First-principles data

r²SCAN run on Au2Cu2AlIn3Te8 (space group C2, monoclinic) finished: volume = 31.0 Å³/atom
PBEsol run on VCuAu (space group Ama2, orthorhombic) finished: volume = 13.9 Å³/atom